rev-vdW-DF2 run on otherwise H-covered Si(001)-2×1, band of the Si-Cl stretch of Cl bonded to Si (one mode per cell) at the reacting site before the step Cl* + H* → HCl(g) (with both atoms from the first of two neighbouring top atoms that aren't dimerised (SiH-Cl and GeH-H); each site atom also has an outer H), 2.4 nm² cell finished: mean length of the stretching bonds = 2.091 Å
DFT-PBEsol run on α-cristobalite SiO2(101) slab bearing 4.9 single silanols (≡Si-OH) per square nanometer of surface, band of the antisymmetric Si-O stretch of O bonded to two Si (one mode per cell) at the reacting site after the step O-H* + SiMe2(NMe2)2 → O-SiMe(NMe2)2* + CH4, cell area 1.6 nm² (remark: the product may have lower forms) finished: mean length of the stretching bonds = 1.627 Å
DFT-PBEsol run on Mo(110) (clean), band of the antisymmetric Mo-C stretch of C bonded to three Mo and O (mixed with the skeletal bend at C bonded to three Mo and O; one mode per cell) at the reacting site after the step W(CO)6 → W(CO)5* + CO*, cell area 1.1 nm² (remark: the product may have lower forms) finished: mean length of the stretching bonds = 2.287 Å
rev-vdW-DF2 run on amorphous InGaZnO4 with 6.9 OH per nm², band of the O-H stretch of hydrogen-bonded OH bonded to Ga and In (one mode per cell) at the reacting site before the step O-H* + O-SiH2(NHtBu)* → (O)2SiH2* + tBuNH2 (earlier: SiH2(NHtBu)2 binds at O-H and loses NHtBu as tBuNH2), 1.2 nm² cell (remark: one small patch, and a learned potential made the glass) finished: mean length of the stretching bonds = 1.007 Å
r2SCAN+rVV10 run on Si0.5Ge0.5(100)-(2×1), with one H on each dimer atom, band of the C-C stretch of CH3 bonded to C (mixed with the N-C stretch of CH2 bonded to C and N; the lower in wavenumber of 2 such; 2 modes per cell) at the reacting site after the step Si-H* + Hf(NEtMe)4 → Si-Hf(NEtMe)3* + HNEtMe, 1.2 nm² cell (remark: one random arrangement of the alloy; the product may have lower forms) finished: mean length of the stretching bonds = 1.526 Å, Cartesian force constant between the bond's two atoms (along the bond) = 17.4 eV/Å², share of the named motion in the band = 32 %
rev-vdW-DF2 run on hydroxylated alpha-Al2O3 (0001) carrying 15.3 × 10¹⁴ bridging OH/cm², band of the Al-O stretch of OH bonded to two Al (the higher in wavenumber of 2 such; 3 modes per cell) at the reacting site after the step O-H* + Hf(MeCp)2Me(OMe) → O-Hf(MeCp)2(OMe)* + CH4, cell area 1.4 nm² (remark: the product may have lower forms) finished: mean length of the stretching bonds = 1.800 Å
rev-vdW-DF2 run on otherwise clean Si0.25Ge0.75(001)-2×1, band of the Si-Cl stretch of Cl bonded to Si (one mode per cell) at the reacting site before the step Cl* + H* → HCl(g) (at neighbouring atoms of two dimers in one row (Si-Cl and Si-H)), cell area 2.5 nm² finished: mean length of the stretching bonds = 2.118 Å
DFT-PBEsol run on Ru(0001) (clean), band of the symmetric Ru-F stretch of F bonded to three Ru (one mode per cell) at the reacting site after the step WF6 → WF5* + F*, cell area 1.0 nm² (remark: the product may have lower forms) finished: mean length of the stretching bonds = 2.233 Å
r2SCAN+rVV10 run on Rh(111) (clean), band of the symmetric C-H stretch of CH3 bonded to Al and Rh (one mode per cell) at the reacting site after the step AlMe3 → AlMe2* + Me*, cell area 1.0 nm² (remark: the product may have lower forms) finished: mean length of the stretching bonds = 1.099 Å, Cartesian force constant between the bond's two atoms (along the bond) = 28.7 eV/Å²
r2SCAN+rVV10 run on Ge(111), with one H on each top Ge atom, band of the symmetric N-C stretch of CH3 bonded to N (3 modes per cell) at the reacting site after the step Ge-H* + Hf(NMe2)4 → Ge-Hf(NMe2)3* + HNMe2, 1.2 nm² cell (remark: the product may have lower forms) finished: mean length of the stretching bonds = 1.452 Å, Cartesian force constant between the bond's two atoms (along the bond) = 19.9 eV/Å², share of the named motion in the band = 77 %
r2SCAN+rVV10 run on hydroxylated (-111)-oriented monoclinic HfO2 surface with 2.3 × 10¹⁴ terminal and 2.3 × 10¹⁴ bridging OH per cm², band of the Mo-O stretch of OH bonded to Hf and Mo (one mode per cell) at the reacting site after the step O-MoF5* + H2O → O-MoF4(OH)* + HF (earlier: MoF6 binds at O-H and loses F as HF), cell area 1.3 nm² (remark: other bonds also changed, which the equation doesn't show; the product may have lower forms) finished: mean length of the stretching bonds = 2.009 Å, Cartesian force constant between the bond's two atoms (along the bond) = 11.0 eV/Å², share of the named motion in the band = 24 %
DFT-PBEsol run on OH-terminated 4H-SiC(0001) (one OH per surface Si atom), band of the O-H stretch of hydrogen-bonded OH bonded to Si (the highest in wavenumber of 3 such; 3 modes per cell) at the reacting site after the step O-H* + HfCl4 → O-HfCl3* + HCl, cell area 1.0 nm² (remark: an idealized termination; the product may have lower forms) finished: mean length of the stretching bonds = 0.986 Å
r2SCAN+rVV10 run on β-Si3N4(0001) with NH2 and NH coverages of 6.0 and 6.0 nm⁻², band of the symmetric Si-N stretch of NH bonded to two Si (mixed with the symmetric Si-C stretch of CH3 bonded to Si; rock of CH3 bonded to Si; one mode per cell) at the reacting site after the step N-H* + SiMe2(NMe2)2 → N-SiMe2(NMe2)* + HNMe2, cell area 1.5 nm² (remark: the product may have lower forms) finished: mean length of the stretching bonds = 1.718 Å, Cartesian force constant between the bond's two atoms (along the bond) = 19.7 eV/Å²
r2SCAN+rVV10 run on MgO(111) hydroxylated to 13.1 bridging OH per nm², band of the antisymmetric Hf-N stretch of N bonded to two C and Hf (mixed with the rock of CH3 bonded to N; one mode per cell) at the reacting site after the step O-H* + Hf(NMe2)4 → O-Hf(NMe2)3* + HNMe2, cell area 0.9 nm² (remark: the product may have lower forms) finished: mean length of the stretching bonds = 2.120 Å, Cartesian force constant between the bond's two atoms (along the bond) = 11.0 eV/Å², share of the named motion in the band = 27 %
DFT-PBEsol run on clean InP(110), band of the Mo-Cl stretch of Cl bonded to Mo (one mode per cell) at the reacting site after the step MoO2Cl2 → MoO2Cl* + Cl*, cell area 1.5 nm² (remark: the product may have lower forms) finished: mean length of the stretching bonds = 2.230 Å
r2SCAN+rVV10 run on Ir(111) (clean), band of the Ir-O stretch of O bonded to Ir and Mo (one mode per cell) at the reacting site after the step MoOCl4 → MoOCl3* + Cl*, cell area 1.0 nm² (remark: the product may have lower forms) finished: mean length of the stretching bonds = 2.068 Å, Cartesian force constant between the bond's two atoms (along the bond) = 6.7 eV/Å²